DFT results

r²SCAN predicts that intermetallic Lu2Au2In (P4/mbm, No. 127) has a free-carrier plasma energy without interband screening of 4.37 eV, a minimum Drude plasma frequency over polarization directions of 3.28 eV, a position of the lowest plasmon resonance of 13.92 eV, a quasi-static Q_LSPR (−ε1/ε2) at 633 nm of 0.60, a solar absorptance αs (opaque) of 35 % and a fraction of daylight transmitted by a 10-nm-thick film of 35 %. r2SCAN+U shifted to the HSE06 gap gives CeScB2O6 (R-3, No. 148) a n(0) of 1.75, an electronic dielectric constant of 3.05, a refractive index at 589 nm of 1.76, a long-wavelength birefringence of 0.054, a birefringence (λ = 589 nm) of 0.056 and an Abbe number of 67.